Crystal  Symmetry  System  Theory  Result
Rh4NiCu5  No. 156  +0.5% biaxial strain in the (0001) plane  DFT-PBEsol  unit-cell parameter a 2.620 angstrom; cell length c 20.93 angstrom; density 10.52 g/cm³; avg. NN distance r_NN 2.553 angstrom; shortest Rh–neighbor distance in the first coordination shell 2.534 angstrom; longest Rh bond length in the first coordination shell 2.652 angstrom
Nb2Sn3SSe9  No. 156  -  r²SCAN+rVV10  unit-cell parameter a 3.690 angstrom; cell length c 30.90 angstrom; density 5.855 g/cm³; avg. NN distance r_NN 2.651 angstrom; shortest Nb–neighbor distance in the first coordination shell 2.640 angstrom; longest Nb bond length in the first coordination shell 2.641 angstrom
Hf6MnAsP  No. 174  spins ferromagnetic  DFT-PBEsol  unit-cell parameter a 7.295 angstrom; cell length c 3.484 angstrom; density 12.74 g/cm³; avg. NN distance r_NN 2.658 angstrom
Y5Ge2O12  No. 12  -  DFT-r2SCAN  unit-cell parameter a 12.24 angstrom; lattice parameter b 5.731 angstrom; cell length c 7.203 angstrom; density 5.376 g/cm³; avg. NN distance r_NN 2.078 angstrom; angle between the a and c axes of the conventional cell 107.1 degrees